Calculated properties

When a sheet of Pb2SSe (-1.5% biaxial strain in its plane) is calculated with DFT (PBEsol) (remark: doubtful), the conduction band minimum below the vacuum level is 3.0 eV.
When a sheet of HfS₅SeSn₂ (under an in-plane biaxial strain of +1.2%) is calculated with PBE0@PBE, the conduction band minimum below the vacuum level is 5.0 eV.
We ran DFT (PBE) on a sheet of AsBrV (remark: doubtful) and found that its conduction band minimum below the vacuum level is 4.0 eV.
When a sheet of GeSb₂SeTe₃ (under an in-plane biaxial strain of +1.2%) is calculated with HSE06 hybrid DFT (remark: doubtful), the conduction band minimum below the vacuum level is 4.9 eV.
When a sheet of BiInSTe₂ is calculated with PW91 (remark: doubtful), the conduction band minimum below the vacuum level is 4.5 eV.
When a sheet of Pt₃SSe₄Te is calculated with HSE06@PBE (remark: doubtful), the conduction band minimum below the vacuum level is 4.4 eV.
We ran DFT (PBE) on a sheet of ZrAsBr (+1% biaxial strain in its plane) (remark: doubtful) and found that its conduction band minimum below the vacuum level is 4.4 eV.
We ran r2SCAN meta-GGA on a sheet of HfS₂Se₂Ti and found that its conduction band minimum below the vacuum level is 5.5 eV.
We ran r2SCAN meta-GGA on a sheet of CdCl₄Hg and found that its conduction band minimum below the vacuum level is 4.6 eV.
We ran r2SCAN meta-GGA on a sheet of CGT (under an in-plane biaxial strain of +2.4%) and found that its conduction band minimum below the vacuum level is 4.6 eV.
When a sheet of germanium monoselenide (constrained to the SnSe lattice) is calculated with HSE06@PBE, the conduction band minimum below the vacuum level is 3.7 eV.
We ran HSE06+D3(BJ)-ATM on a sheet of indium monosulfide and found that its conduction band minimum below the vacuum level is 4.1 eV.
When a sheet of germanium phosphide (under an in-plane biaxial strain of +0.75%) is calculated with HSE06 hybrid DFT, the conduction band minimum below the vacuum level is 3.6 eV.
We ran DFT (PBE) on a sheet of BiS₃Sb and found that its conduction band minimum below the vacuum level is 5.2 eV.
We ran DFT-LDA on a sheet of BiGa₂Sb₃Te₉ (remark: doubtful) and found that its conduction band minimum below the vacuum level is 5.0 eV.
We ran HSEsol on a sheet of GeSb₂Se₄ (+1% in-plane uniaxial strain perpendicular to the shortest lattice vector) (remark: doubtful) and found that its conduction band minimum below the vacuum level is 4.9 eV.
When a sheet of SSeZr is calculated with DFT (PBE) (remark: doubtful), the conduction band minimum below the vacuum level is 5.6 eV.
When a sheet of MoO₆W (under an in-plane biaxial strain of +0.8%) is calculated with DFT (PBE) (remark: doubtful), the conduction band minimum below the vacuum level is 6.8 eV.
We ran WC on a sheet of Hf₃Se₈Zr (under an in-plane biaxial strain of +1.5%) and found that its conduction band minimum below the vacuum level is 5.1 eV.
We ran HSE06@PBE on a sheet of In₈SSe₅Te₂ and found that its conduction band minimum below the vacuum level is 4.0 eV.
We ran DFT (PBE) on a sheet of CdCl₄Mg (constrained to the MgZnCl₄ lattice) and found that its conduction band minimum below the vacuum level is 3.5 eV.
When a sheet of Al₄SSe₂Te is calculated with DFT (PBE) (remark: doubtful), the conduction band minimum below the vacuum level is 3.9 eV.
When a sheet of Cl₂InTe₂Y (under an in-plane biaxial strain of +2.4%) is calculated with DFT (PBEsol) (remark: doubtful), the conduction band minimum below the vacuum level is 4.1 eV.
When a sheet of GeSb2Se2Te2 (+1.5% uniaxial strain along a shortest lattice vector) is calculated with r2SCAN+SOC (remark: doubtful), the conduction band minimum below the vacuum level is 5.8 eV.
When a sheet of GeS₈Sn₃ (uniaxial strain of +2% parallel to the shortest primitive vector) is calculated with DFT (PBEsol), the conduction band minimum below the vacuum level is 5.6 eV.
When a sheet of SSeSn is calculated with r2SCAN meta-GGA (remark: doubtful), the conduction band minimum below the vacuum level is 5.3 eV.
When a sheet of S₄SnTi is calculated with optB88-vdW, the conduction band minimum below the vacuum level is 6.4 eV.
We ran PBE+D3(BJ)+SOC on a sheet of indium monotelluride (constrained to the InSe lattice) and found that its conduction band minimum below the vacuum level is 3.7 eV.
We ran HSE06 hybrid DFT on a sheet of GeSSe (under an in-plane biaxial strain of -0.8%) (remark: doubtful: the step to a band edge, which was taken from another method's bands, may not hold here) and found that its conduction band minimum below the vacuum level is 5.2 eV.
We ran DFT (PBEsol) on a sheet of I₂NbS₂ and found that its conduction band minimum below the vacuum level is 4.0 eV.
We ran DFT (PBEsol) on a sheet of GeSb2Te4 (remark: doubtful) and found that its conduction band minimum below the vacuum level is 4.2 eV.
When a sheet of lead(II) chloride (constrained to the PbBr₂ lattice) is calculated with DFT (PBEsol), the conduction band minimum below the vacuum level is 4.3 eV.